First-principles data

Crystal & Space group & System & Functional & Result \\
\hline
Zr$_{2}$ZnSi & C2, #5 & $\mathrm{Nb_{Zr}}$ defect (next to 3 Si and 4 Zn), substituted fraction x = 1/14 & HSEsol & N(E) within ~0.4 eV of E$_{F}$ 0.458 states/eV per atom \\
Hf$_{4}$ZrSe$_{10}$ & C2/m, #12 & nanosheet, 1-layer slab & r2SCAN+D3(BJ) & E$_{form}$ -1.48 eV atom⁻¹ \\